Computed values

formula, symmetry, functional, remark, magnetic moment per atom [μB/atom]
triclinic Sr₇NiRh₈Te₈O₄₈, P1, r2SCAN, the magnetic order is undecided, 0.14
Gd6FeSb2, P-62m, r2SCAN, -, 5.13